aqueous-phase [Ni(NH₃)₅(H₂O)]3+, octahedral coordination, spin doublet by ωB97M-V/SMD//B3LYP-D4 with no outer waters -> lowest Wiberg bond order between Ni and the ammine ligands 0.29, max WBI(Ni-NH3) 0.40, Ni–O(water) Wiberg bond order 0.13